Compound, Space group, Case, Functional, Shortest distance from Nb to the nearest Nb [Å], Shortest distance from Nb to the nearest Ru [Å], Shortest distance from Ru to the nearest Ru [Å]
ruthenium metal, "P6_3/mmc, hexagonal", "Nb randomly substituted for Ru, 6.2 for every 100 atomic sites of the perfect crystal", GGA-PBEsol, 2.79, 2.57, 2.57